MACE-MPA-0 (machine-learned potential) predicts that Zn incorporated on the Sn sublattice in Zr5SnSb2 in C2/c, no. 15 (1 in 4) has a substitution energy of 0.30 eV. LDA predicts that Au incorporated on the Pd sublattice (site 2 of 3) in Ca4Pd3Sb8 in P-4m2, no. 115 (1 in 6) (remark: doubtful: it includes the strain energy of another functional's geometry) has a substitution energy of 0.50 eV. r2SCAN+D3(BJ) gives Ga incorporated on the Pt sublattice in 1T-PtSe2 in P-3m1, no. 164 (1 in 9) a substitution energy of -0.07 eV. r2SCAN+rVV10 predicts that Sc incorporated on the Zr sublattice in ordered Zr0.5Ti0.5Se2 in P2/m, no. 10 (1 in 4) (remark: doubtful: it includes the strain energy of another functional's geometry) has a substitution energy of 0.02 eV. MACE-MPA-0 (machine-learned potential) gives Ag incorporated on the Pt sublattice (next to 11 Fe and 1 Mn) in MnFe8Pt3 in P2/m, no. 10 (1 in 6) (remark: not the ground state) a substitution energy of 1.71 eV. r2SCAN+rVV10 gives Ni incorporated on the Pd sublattice in V7Pd in I4/mmm, no. 139 (1 in 4) a substitution energy of 0.28 eV. PET-OMat-S (machine-learned potential) predicts that Ga incorporated on the Al sublattice in WCrFeAl in F-43m, no. 216 (1 in 8) has a substitution energy of 0.54 eV. HSE06 gives Cd incorporated on the Zn sublattice in Mg2ScZn in P4mm, no. 99 (1 in 8) a substitution energy of 0.14 eV. PET-OMat-S (machine-learned potential) predicts that Te incorporated on the Ge sublattice (site 2 of 2) in GeS2 in Fdd2, no. 43 (1 in 12) has a substitution energy of 1.92 eV. PBEsol predicts that Cu substituting for Ni in NiAl3 in Pmmm (1 in 8) (remark: doubtful) has a substitution energy of 0.79 eV. PBEsol predicts that Ag substituting for Mg in MgAlB4 in P6/mmm (1 in 4) has a substitution energy of 1.92 eV. BEEF-vdW gives Pb incorporated on the Ta sublattice (site 3 of 3) in Ta5W3 in P4/mmm, no. 123 (1 in 20) a substitution energy of 2.55 eV. PBEsol predicts that Ga substituting for In (site 1 of 2) in Au12CuIn3 in P4/mmm (1 in 6) has a substitution energy of 0.23 eV. PBEsol gives Zr substituting for Ti (site 3 of 3) in MgTi5N6 in C2/m (1 in 15) a substitution energy of 0.47 eV. HSE06 predicts that In incorporated on the Pd sublattice (site 2 of 2) in PtPd3Te8 in P-3m1, no. 164 (1 in 9) has a substitution energy of 0.66 eV. r2SCAN+SOC gives Ag incorporated on the Ti sublattice (site 2 of 3) in Ti3WAl2C2 in P3m1, no. 156 (1 in 12) a substitution energy of 4.12 eV.